OH-terminated amorphous HfO₂ (6.7 OH nm⁻²), reaction O-H* + HfCpCl3 → O-HfCl3* + CpH (HfCpCl3 = trichloro(cyclopentadienyl)hafnium) at a full inhibitor layer of bis(dimethylamino)dimethylsilane (bound by SiMe2(NMe2)2 + H* → SiC4H12N* + C2H7N; 1.7 per nm²), less one molecule per cell,, surface cell area 1.19 nm² by optB88-vdW//r2SCAN+rVV10 (remark: not checked against measurements; one patch of a glass that a learned potential made; other bonds change too) → ΔE, separated reactants → separated products -0.75 eV
bare ruthenium(0001), reaction Mo(C6H6)2 → C12H11Mo* + H* (by C-H scission), surface cell area 1.01 nm² by rev-vdW-DF2//r2SCAN+rVV10 (remark: not checked against measurements; a structure isn't fully relaxed) → reaction energy with the products still adsorbed and the surface annealed, referenced to the separated reactants -3.53 eV
amorphous Si3N4 with 4.3 NH2 and 4.3 NH per nm², carrying the product of Ru(chd)(CO)3 → Ru(chd)(CO)2* + CO, reaction Ru(chd)(CO)2* + H2 → Ru(chd)(CO)(H2)* + CO (with the co-reactant's H-H bond parted), surface cell area 1.16 nm² by r2SCAN+rVV10 (remark: not checked against measurements; its edge-sharing tetrahedra may be unusually reactive; one patch of a glass that a learned potential made; the slab has a lower form) → ΔE, separated reactants → adsorbed products 1.13 eV, ΔE, separated reactants → separated products 1.41 eV, desorption energy of the gaseous by-product 0.28 eV
reaction IrO(MeCp)* → IrO* + (MeCp)* on Ir(111) by rev-vdW-DF2 (remark: this method puts whole depositions too far uphill) → surface reaction energy ΔE, each adsorbate in its own cell -0.58 eV
SrTiO₃(001) (tetragonal phase, SrO termination, no adsorbates), etch step COF2(g) → COF (on 1 O and 2 Sr) + F (on 3 Sr and 1 Ti) (COF2 breaking its C-F bond), 1.21 nm² supercell by r2SCAN+rVV10 (remark: not checked against measurements) → reaction energy referenced to the separated reactants -4.07 eV
elementary step cyclo[C(CCH₂)CHCH(O)CHCHCH]* → cyclo[C(CCH)CHCH(O)CHCHCH]* + H* on the Mo(111) surface by rev-vdW-DF2 (remark: not checked against measurements) → surface reaction energy ΔE, each adsorbate in its own cell -0.32 eV
dissociation of adsorbed CH₃NCH into adsorbed CH₃NC and an adsorbed H atom on Ni-terminated δ-Ni₂Si(100) (axes b < a < c) by r2SCAN+rVV10//rev-vdW-DF2 (remark: not checked against measurements) → surface reaction energy ΔE, each adsorbate in its own cell 0.24 eV
the reaction Al(CH3)* → Al* + CH3* on Ni(111) by RPBE//rev-vdW-DF2 (remark: this method puts whole depositions too far uphill) → surface reaction energy ΔE, each adsorbate in its own cell 1.10 eV
a-Si:H with 10 at.% H (H₁₂Si₁₀₈ model), reaction Si-Si + H2 → Si-H + H-Si of one molecule with one Si-Si bond, for cleavage of one 2.34 Å bond selected for a low saddle-point energy, between the attacked Si (bonded to 4 Si) and the leaving Si (bonded to 4 Si, at 93°, 104° and 139° to the bond) by r2SCAN on r2SCAN+rVV10 geometries (remark: the same calculation in r2SCAN+rVV10 missed its lab check on reaction energies; a learned potential made the glass; some cells of the glass have a lower form) → energy of reaction from the separated gas molecule and glass, negative when energetically favored 0.26 eV
CHCCHCHC* → CCHCHC* + CH* on Rh(111) by optB88-vdW//rev-vdW-DF2 (remark: not checked against measurements) → surface reaction energy ΔE, each adsorbate in its own cell -0.27 eV
Si0.5Ge0.5(100)-(2×1), with one F on each dimer atom, etch step (*Ge)2(*GeF)SiF + F2(g) → (*Ge)2SiF2 + *GeF2 (F2 breaking the Si-Ge dimer bond), at a site where one Si atom starts bonded to F at 1.59, Ge at 2.38, Ge at 2.39, Ge at 2.46 Å, 1.22 nm² cell by rev-vdW-DF2//r2SCAN+rVV10 (remark: not checked against measurements; one random arrangement of the alloy) → reaction energy referenced to the separated reactants -7.20 eV
the reaction SiClI2* → SiClI* + I* on Si-terminated C54-TiSi2(111) by RPBE//rev-vdW-DF2 (remark: not checked against measurements) → surface reaction energy ΔE, each adsorbate in its own cell -0.20 eV